Calculated properties

rhombohedral BiAl3O6 (R3) / revPBE (remark: doubtful: it includes the strain energy of another functional's geometry) / ΔE_f: -2.28 eV per atom
orthorhombic Ca2PbSnO6 (Pmm2) / MACE-MPA-0 (machine-learned potential) / ΔE_f: -2.01 eV per atom
trigonal Cd2Pb2S3Se (P3m1) / MACE-MPA-0 (machine-learned potential) / ΔE_f: -0.50 eV per atom
tetragonal MnPtNi6 (P4/mmm) / GGA-PBEsol / ΔE_f: -0.06 eV per atom
monoclinic ordered GaP0.5As0.5 (Cm) / AM05 / ΔE_f: -0.37 eV per atom
monoclinic W2VSi6 (C2/m) / GGA-PBE / ΔE_f: -0.37 eV per atom
monoclinic Ag2Ni3Sn2 (Cm) / GGA-PBEsol / ΔE_f: 0.00 eV per atom
AuLiBrI (P3m1) / PET-MAD-S 1.6+D3(BJ) (machine-learned potential) / ΔE_f: -0.83 eV per atom
tetragonal PrAlGe (I4_1md) / PET-OMat-S (machine-learned potential) / ΔE_f: -0.69 eV per atom
tetragonal PbCdS2 (P4/mmm) / PET-OMAD-S (machine-learned potential) / ΔE_f: -0.48 eV per atom
orthorhombic MnRh3Pd3P4 (Amm2) / GGA-PBE / ΔE_f: -0.53 eV per atom
hexagonal HfC (P6_3/mmc) / GGA-PBE / ΔE_f: -0.75 eV per atom [expt.: HfC (Fm-3m): formation enthalpy -230.1 kJ/mol (298 K)]